Calculated properties

Calculations on interstitial H in Hf₁₁N₁₂ (#2) with r²SCAN yield a H binding energy (one added atom) of -1.02 eV, a ΔV_rel(H_i) of 3.2 Å3 and a total magnetic moment of the cell with one extra H atom relative to the pristine cell of 0.00 μB. With optB86b-vdW, we obtain for RbInO (#12) a ΔH_f of -1.20 eV/atom. Calculations on ZnIn₂GeN₄ (#121) with HSE06 with spin-orbit coupling where it matters, averaged at 300 K, over all directions yield a HSE06 mean hole effective mass m_h* of 0.95 m_e. With r²SCAN, we obtain for a (210)-oriented surface of double perovskite barium indium niobate a surface formation energy of 1.30 J m-2. With r²SCAN, we obtain for calcium pyrotantalate (#14) a ΔH_f of -3.18 eV/atom. Calculations on ullmannite-type PdSbS (#198) with r²SCAN+rVV10 yield a bulk modulus B_0 of 101 GPa. With r²SCAN+rVV10, we obtain for a (001)-oriented surface of NaGaP (#12) an IP of 2.86 eV. Calculations on the (110) surface of GaTaO4 (Pnc2) with band alignment (HSE06, as a correction to r²SCAN) yield a HSE06 electron injection barrier from cubic SiC of 0.41 eV, a hole barrier height Φ_h from cubic-phase SiC (HSE06) of 2.45 eV and a lowest carrier injection barrier from cubic-phase SiC calculated with HSE06 for the lowest-energy facet of 0.41 eV. Calculations on CuBeGaSe3 (Cm) with HSE06+D3 yield a net magnetization of 0.00 Bohr magnetons per atom. Calculations on Li₇W₅O₁₆ (#2) with r²SCAN+U yield a net magnetization of 0.11 Bohr magnetons per atom. With r²SCAN, we obtain for Hf₂NbAl (#63) a ρ of 10.28 g cm⁻³, a formation energy ΔE_cp relative to the most competing phases of 23 meV atom⁻¹, an E_coh per atom of 5.97 eV/atom and a N(E_F) of 0.67 per eV per atom. With r²SCAN, we obtain for HoNi₂Al₅ (#71) a ΔH_f of -0.60 eV/atom. Calculations on rhombohedral LaAlO3 (R-3c) with r²SCAN+rVV10 yield a ΔH_f of -3.69 eV/atom. In the lab, it shows a formation enthalpy of -3588 kJ/mol for La2Al2O6, or -3.7185 eV/atom (298 K). Calculations on MgCd₂O₃ (#36) with HSE yield a ΔH_f of -1.58 eV/atom. With r²SCAN, we obtain for Cd₁₅Be₈RuO₂₄ (#1) a net magnetization of 0.00 Bohr magnetons per atom. Calculations on BiScTe3 (R3m) with r²SCAN+D4 yield a ρ of 6.50 g cm⁻³ and a formation energy ΔE_cp relative to the most competing phases of 24 meV atom⁻¹.